Simulation summary

| Formula | Symmetry | System | Functional | Calculated E_g (direct) [eV] |
|---|---|---|---|---|
| Cu2InScO4 | P-3m1 | - | DFT-r2SCAN | 1.566 |
| Pb4S3Se | R-3m | - | PW91 | 0.438 |
| NaLaOSe | R3m | (11-20) surface, 10.0 Å film | HSE06@PBE | 2.645 |
| Al₃PAs₂ | I4̄m2 | - | DFT-HSE06 | 2.541 |
| LuNbO4 | P2/c | - | HSE06@PBE | 5.699 |
| CdZnO₂(112̄0) slab | R3m | 10.1 Å slab | DFT-PBEsol | 0.671 |
| SnOS | P213 | (001) surface, 11.5 Å film | DFT (LDA) | 0.970 |
| Cu₂InAlO₄ | P3̄m1 | - | PBE+U+D3(BJ) | 1.693 |